Simulation summary

Task: estimate the r2SCAN+rVV10 result for Pm-3m TbZn(110) on a P-3m1 CaZn2P2(0001) substrate (remark: this method failed a lab check: work of separation).
Answer: work of separation 1.85 J/m²

Task: estimate the r2SCAN+rVV10 result for Ag(001) on Sc2Si2O7(110) (thortveitite structure).
Answer: spacing 2.31 Å

Task: estimate the r2SCAN with HSE06 band edges result for Gd on GaN(10-10) (remark: this method failed its lab check; 4f levels left out).
Answer: electron barrier 0.82 eV and hole barrier 2.34 eV

Task: estimate the r2SCAN+rVV10 with HSE06 band edges result for Pnma BaCO3(100) on top of R-3m RbLuSe2(10-14).
Answer: valence offset (film less substrate) -2.80 eV and conduction offset (film less substrate) 0.81 eV